DFT results

crystal  symmetry  case  functional  remark  result
hydroxylated ZnO(10-10) surface of wurtzite with 3.0 terminal OH, 3.0 bridging OH and 3.0 H2O molecules per nm²  -  surface O atom (bonded to H and Zn, and to Hf of the adsorbate; accepting an H bond from O; 0.1 Å above the adsorbate-free surface's top heavy atom) beside the adsorbed product of the step O-H* + Hf(NMe2)4 → O-Hf(NMe2)3* + HNMe2, coverage 0.75 per nm²  r2SCAN on r2SCAN+rVV10 geometries  the product may have lower forms  Bader charge of O (ground state) -1.30 e; Bader charge of O (with the core hole, counting its charge) -0.88 e
bare monoclinic-phase HfO2 (-111) substrate  -  O atom (bonded to H and O, and to Hf of the surface; donating an H bond to O) of intact adsorbed H2O2, coverage 0.76 per nm²  r2SCAN on r2SCAN+rVV10 geometries  at best metastable, as a reacted form is lower  Bader charge of O (ground state) -0.73 e
monoclinic Ga2O3  -  lithium–zinc complex (Li_i–Zn_Ga), charge 0, on the Ga site with 6 O at 1.94 to 2.07 Å  r2SCAN meta-GGA  -  Bader charge of O (mean over 2 atoms 1.7 Å from the defect's centre) -1.33 e; Bader charge of O (one atom 1.9 Å from the defect's centre) -1.33 e; Bader charge of O (one atom 2.6 Å from the defect's centre) -1.30 e; Bader charge of O (mean over 2 atoms 2.7 Å from the defect's centre) -1.30 e; Bader charge of O (one atom 2.9 Å from the defect's centre) -1.34 e; Bader charge of Ga (mean over 2 atoms 2.9 Å from the defect's centre) 1.89 e
clean anatase TiO2(101) surface  -  O atom (in C9H21O3Ti; bonded to C and Ti, and to Ti of the surface; one of 2 alike) of the adsorbed product of the step Ti(OiPr)4 → Ti(OiPr)3* + OiPr*, coverage 0.86 per nm²  r2SCAN on r2SCAN+rVV10 geometries  the product may have lower forms  Bader charge of O (ground state) -1.17 e; Bader charge of O (with the core hole, counting its charge) -0.72 e; adsorbate's gain of Bader electrons with the core hole (which overstates the charge transfer) 0.24; range of the initial-state O 1s shifts over the like atoms (highest less lowest) 0.05 eV
m-ZrO2  -  niobium–carbon complex (Nb_Zr–C_O), charge +3, on the O site with 3 Zr at 2.05 to 2.16 Å  r2SCAN meta-GGA  -  Bader charge of O (mean over 2 atoms 3.3 Å from the defect's centre) -1.33 e; Bader charge of Zr (one atom 3.3 Å from the defect's centre) 2.65 e; Bader charge of O (mean over 2 atoms 3.4 Å from the defect's centre) -1.31 e; Bader charge of O (one atom 3.5 Å from the defect's centre) -1.36 e; Bader charge of Zr (one atom 3.5 Å from the defect's centre) 2.69 e
bare hexagonal La2O3(0001)  -  O atom (bonded to C, and to 3 La of the surface) of intact adsorbed Mo(CO)6, coverage 0.83 per nm²  r2SCAN on r2SCAN+rVV10 geometries  a bond of the surface opens; a little less sure, as it converged slowly  Bader charge of O (with the core hole, counting its charge) -0.80 e; adsorbate's gain of Bader electrons with the core hole (which overstates the charge transfer) 0.26
α-cristobalite SiO2(101) with 4.9 Q³ silanols/nm²  -  surface O atom (bonded to H and Si, and to Fe of the adsorbate; level with the adsorbate-free surface's top heavy atom) beside the adsorbed product of the step O-Fe(C5H5)* + H2O → O-Fe(OH)* + CpH (earlier: FeCp2 binds at O-H and loses Cp as CpH), coverage 0.61 per nm²  r2SCAN on r2SCAN+rVV10 geometries  the product may have lower forms; less sure, as electrons probably drifted into a level that the hole pulls down  Bader charge of O (with the core hole, counting its charge) -1.03 e
amorphous Ta2O5 bearing 4.7 OH groups per square nanometer  -  surface O atom (bonded to H and Ta, and to Al of the adsorbate; 2.3 Å below the adsorbate-free surface's top heavy atom) beside the adsorbed product of the step O-H* + O-AlEt2* → (O)2AlEt* + C2H6 (earlier: AlEt3 monomer binds at O-H and loses Et as C2H6), coverage 0.79 per nm²  r2SCAN on r2SCAN+rVV10 geometries  one small patch, and a learned potential made the glass; the surface is metastable, as it has a lower form; the product may have lower forms  Bader charge of O (ground state) -1.46 e; Bader charge of O (with the core hole, counting its charge) -1.01 e
HfZrO4  Pc, no. 7  yttrium–lanthanum complex (Y_Hf–La_Zr), polar orthorhombic phase, Hf and Zr in alternate (001) planes, charge 0  r2SCAN meta-GGA  -  Bader charge of O (one atom 4.1 Å from the defect's centre) -1.31 e; Bader charge of O (one atom 4.6 Å from the defect's centre) -0.75 e; Bader charge of O (one atom 6.9 Å from the defect's centre) -1.34 e
clean CoSi2(111) with the surface stacking sequence Si/Co/Si  -  O atom (bonded to H and C, and to Si of the surface) of intact adsorbed tBuOH, coverage 0.91 per nm²  r2SCAN on r2SCAN+rVV10 geometries  -  Bader charge of O (ground state) -1.32 e; Bader charge of O (with the core hole, counting its charge) -0.90 e; adsorbate's gain of Bader electrons with the core hole (which overstates the charge transfer) 0.40
ZrSiO4  I4_1/amd, no. 141  hydrogen–phosphorus complex (H_i–P_Si), charge -2, atom: O with 2 Zr at 1.93 to 2.04 Å, 2.1 Å from the defect  r2SCAN meta-GGA  -  Bader charge of O (ground state) -1.19 e; change in the Bader charge of O (from the perfect crystal) 0.29 e